First-principles data

SmAuPb (space group P63mc) by r²SCAN -> crystallographic density Dx 12.03 g/cm³, density of states at the Fermi level 0.13 per eV per atom
SrAu5 (space group P6/mmm) by r²SCAN -> enthalpy of formation -0.48 eV/atom
TlGaSe2 (thallium gallium diselenide) (space group #140) by G0W0@r²SCAN (with r²SCAN's spin-orbit coupling added) -> computed smallest direct gap from G0W0 with spin-orbit coupling 1.35 eV, computed energy difference between the lowest direct and fundamental quasiparticle gaps (G₀W₀ including spin–orbit coupling) 0.00 eV
Pr24Mg7Al (space group P4/mmm) by r²SCAN -> crystallographic density Dx 5.77 g/cm³, ΔE vs. competing phases 39 meV per atom, density of states at the Fermi level 1.06 per eV per atom
Nb4Ba3O12 (space group #229) by r²SCAN+rVV10 -> enthalpy of formation -3.17 eV/atom
AlIn3O6 (space group #148), gap: HSE06, wavelength: 589, thickness: 500 by r²SCAN+rVV10 -> computed Kane energy parameter of the lowest vertical band-to-band transition 0.00 eV
In2MgGeN4(210) surface (space group #7) by r²SCAN+rVV10 -> VBM depth below vacuum (semi-local functional) 5.71 eV, depth of the conduction band minimum below the vacuum level in semilocal DFT 4.20 eV
orthorhombic copper zinc silicon selenide by HSE06 -> computed band gap 1.68 eV; vs experiment: band gap 2.2 eV (wurtz-stannite, indirect, E parallel to c, extrapolated to 0 K)
defect chalcopyrite CdGa2S4 (space group I-4), (103) surface by r²SCAN -> surface energy per unit area 0.63 J m⁻²
GaNi4La2Si3 (space group #99), non-spin-polarized by r²SCAN -> atomic volume 16.6 Å^3/atom
Sn3SrS4 (space group #11), non-spin-polarized by HSE06+D3 -> enthalpy of formation -0.98 eV/atom
Cu10BaP4 (space group #12), interstitial Al by r²SCAN -> total magnetic moment of the cell with one extra Al atom relative to the pristine cell 0.00 μ_B
Ti5In2N3(01-12) surface (space group #166) by the study of adsorption in HSE06+D4 (starting from r²SCAN's structures) -> HSE06-D4 Ead of H -0.70 eV, HSE06-D4 Ead of N -1.46 eV, E_ads(H) − E_ads(N) (HSE06+D4) 0.76 eV
α-VSr2O4(001) surface (space group #139), on: anion, u: V 3 by r²SCAN+U with 3 eV on V -> ΔE_H* (anion site) -0.56 eV
Ir7FeSr24O48 (space group #2) by r²SCAN -> incompressibility 104 GPa
Cu2Rh (space group #164) by vdW-DF-cx -> magnetization M 0.00 μB/atom
Sc2SiSe (space group Cmcm) by r²SCAN+rVV10 -> atomic volume 19.0 Å^3/atom
GeSe2O6 (space group #14) by r²SCAN+D4 -> crystallographic density Dx 4.35 g/cm³, ΔE vs. competing phases -39 meV per atom; vs experiment: density 4.336 g/cm³ (α, monoclinic, single crystal, X-ray density from lattice parameters)
Zr3N2 (space group #12) by r²SCAN -> enthalpy of formation -1.60 eV/atom
CaB2C6 (space group P6/mmm) by r²SCAN -> atomic volume 11.4 Å^3/atom
Ba2V5O9 (space group P4/mmm) by r²SCAN (remark: the magnetic order is undecided) -> site magnetic moment (max.) 0.90 μ_B, saturation magnetization 0.00 T, absolute spin polarisation at the Fermi level 12 %
Cd2OS (space group I-42d) by HSE06 -> magnetization M 0.00 μB/atom
BaNb2O6 (barium metaniobate) (space group #20) by HSE06 -> electronic contribution to the dielectric constant 4.44, wavenumber of the lowest optical phonon at the Γ point 37 cm⁻¹, maximum zone-center phonon frequency with LO-TO splitting 932 cm⁻¹
PbSi26C27 (space group F-43m) by r²SCANh -> computed band gap 2.22 eV
In16AgTi47 (space group #8) by r²SCAN (remark: the magnetic order is undecided) -> magnetization M 0.00 μB/atom
Ga4Mg4Ca3(100) surface (space group #71), slab: large by RPBE -> chlorine adsorption energy calculated with the RPBE functional -2.593 eV
rhombohedral antimony(0001) surface (space group #166) by rev-vdW-DF2 -> WF 4.43 eV; vs experiment: Sb (R-3m): work function 4.7 eV
Sm2O2Se (space group #164) by r²SCAN+rVV10 -> elastic shear modulus 63 GPa, Young modulus 161 GPa
KSnO2 (space group P-1) by r²SCAN+rVV10 -> magnetization M 0.00 μB/atom
Ti4HfN4(31-2) surface (space group #12) by RPBE -> DFT-RPBE adsorption energy Ead of molecularly adsorbed N2 -1.48 eV
Zr5YN4 (space group #12), dilute Ba dopant by r²SCAN -> dilute heat of solution of Ba 2.88 eV, enthalpy of solution of Ba at saturation 2.88 eV, Ba impurity relaxation volume Ω_rel 9.2 Å^3
Cd4Se3S (space group #31), Cu substitutional on Cd by the study of a defect (r²SCAN+rVV10, against HSE06's band edges, with one trapped carrier's self-interaction removed) -> ΔHf of the defect at EF = E_VBM + Eg/2 in its most favorable growth limit 0.44 eV